Calculated properties

[DFT (PBEsol)] AlAuSe₂ [I4̄2d], on the lattice of AgAlSe2: mean distance to the closest neighbouring atom = 2.463 Å, Au-site bond length averaged over the 4 nearest neighbours = 2.592 Å